Computed values

According to r²SCAN+rVV10//rev-vdW-DF2, the surface reaction SiH₃Cl(a) → SiH₂Cl(a) + H(a) on the Si termination of NbSi₂(101̄2) in the presence of 13.7 preadsorbed Si atoms per nm² (surface cell area 1.53 nm²) (remark: not checked against measurements; the surface itself rearranges; the layer has a lower arrangement that the search missed) has a reaction energy (each species adsorbed separately) of -1.09 eV.
According to rev-vdW-DF2 on r²SCAN+rVV10 geometries, the reaction B-N + HBr → B-Br + H-N of one molecule with one B-N bond in amorphous SiBCN containing 8 atomic percent hydrogen (modeled as Si₂₈B₂₄N₅₄C₈H₁₀) (one 1.47 Å bond screened for low product energy, nearest neighbours 3 N for the attacked B and 3 B for the leaving N, whose remaining bonds lie 96° and 118° from this one) (remark: the same calculation in r2SCAN+rVV10 missed its lab check on reaction energies; the glass is a bond-switching model; this glass's gap and easiest reactions may be those of defects; the attacked bond doesn't fully break) has a reaction energy (from the free gas and the empty glass, negative if favourable) of -1.86 eV.
At the RPBE//r²SCAN+rVV10 level, the reaction AsH2* + H* → AsH* + H2(g) (elimination from an adsorbed fragment; the group's H leaves with the other site's H) at two bonded surface atoms (Ge-AsH2 and Ge-H) on otherwise H-saturated Ge(110) (1.36 nm² surface cell) (remark: not checked against measurements; the path's product lies well above the lowest) shows a reaction energy (to the separated products) of 1.40 eV, a reaction energy (to the adsorbed products, before desorption) of 1.42 eV and a desorption energy of the gaseous product of -0.03 eV.
According to rev-vdW-DF2, the surface step ZrHI₃* + H* → ZrI₃* + H₂* on the Al-terminated (110) surface of D0_23 ZrAl₃ (remark: this method puts whole depositions too far uphill) has a reaction energy (each species adsorbed separately) of 0.96 eV.
According to rev-vdW-DF2//r²SCAN+rVV10, the reaction O-H* + ZnEt2 → O-ZnEt* + C2H6 (first ligand exchange) on hydroxylated monoclinic ZrO2(-111), with 4.5 bridging OH per nm² (1.33 nm² cell) (remark: not checked against measurements) has a reaction energy (from the separated reactants to the separated products) of -1.17 eV, a reaction energy (from the separated reactants to the separated products, at the best site found) of -1.51 eV, a reaction energy (from the separated reactants to the adsorbed products, before desorption) of -1.38 eV and a desorption energy of the gaseous product of 0.21 eV.
According to optB88-vdW//rev-vdW-DF2, the reaction cyclo[CH2CH2CH2CH2CH2CH2CH2CH2]* → cyclo[CH2CH2CH2CH2CH2CH2CH2CH]* + H* on Al/Cu-terminated θ-CuAl2(101) (remark: not checked against measurements) has a reaction energy (each species adsorbed separately) of 0.22 eV.
According to rev-vdW-DF2, H transfer to the surface (Si₂H₆* → SiH₃SiH₂* + H*) on the Si-terminated (112) slab of tetragonal WSi₂ with a preadsorbed O layer of 12.9 atoms nm⁻² (surface cell area 1.24 nm²) (remark: not checked against measurements; the surface itself rearranges; may include a further rebuilding of the surface) has a reaction energy (each species adsorbed separately) of -0.19 eV.
At the rev-vdW-DF2 level, *CH₂CH(CH₂)O + *O → *CH₂CH(CH)O + *OH on Ir(100) (remark: not checked against measurements) shows a reaction energy (each species adsorbed separately) of -0.09 eV.
At the optB88-vdW//rev-vdW-DF2 level, the reaction AlH3Cl* → AlH3* + Cl* on Al-terminated NiAl(100) (remark: this method puts whole depositions too far uphill) shows a reaction energy (each species adsorbed separately) of -0.14 eV.
According to HSE06-D3(BJ)//r²SCAN+rVV10, the reaction O-GaEt2* + NH2 → O-GaEt(CH2CH2)* + NH3 (hydrogen abstraction by a radical; following O-H* + GaEt3 → O-GaEt2* + C2H6; the grafted Ga is bonded to one O and one OH of the surface) on α-cristobalite SiO₂(101) with a single-silanol density of 4.9 nm⁻² (1.63 nm² supercell) (remark: not checked against measurements) has a reaction energy (from the separated reactants to the separated products) of -0.53 eV, a reaction energy (from the separated reactants to the adsorbed products, before desorption) of -1.20 eV and a desorption energy of the gaseous product of 0.67 eV.
At the r²SCAN+rVV10//rev-vdW-DF2 level, the reaction CH* → C* + H* on Al/Cu-terminated η2-CuAl(001) (axes b < c < a) (remark: not checked against measurements) shows a reaction energy (each species adsorbed separately) of 1.11 eV.
At the optB88-vdW//rev-vdW-DF2 level, the reaction CH3CH2OH* + F* → CH3CH2O* + HF* on Pt(111) (remark: not checked against measurements) shows a reaction energy (each species adsorbed separately) of 0.01 eV.